Simulation summary

crystal; symmetry; theory; remark; formation energy [eV per atom]
ZnV4GaC2; P-6m2; GGA-PBEsol; -; -0.5
cubic Y3ScO; Pm-3m; MS2; doubtful: it includes the strain energy of another functional's geometry; -1.1
rhombohedral MgMoCl6; R-3; r²SCAN; -; -1.4
monoclinic La2RuAg; P2_1/m; r²SCAN; -; -0.3
monoclinic Sn2Zn2S2TeSe; Pm; r2SCAN+rVV10; -; -0.5
orthorhombic Mg2La3Sn; Cmmm; GGA-PBEsol; -; -0.4
tetragonal TiTa; P4/mmm; r²SCAN; -; 0.1
cubic TiPdZn2; F-43m; r²SCAN; -; -0.4
monoclinic Ta3Ge5As; C2; optPBE-vdW; -; -0.1
Y2Fe2BC; Imma; r²SCAN; -; -0.2
tetragonal SrCuSbF; P4/nmm; PET-MAD-S 1.6 (machine-learned potential); -; -1.9
triclinic As4Se7; P-1; rev-vdW-DF2; doubtful: it includes the strain energy of another functional's geometry; 0.1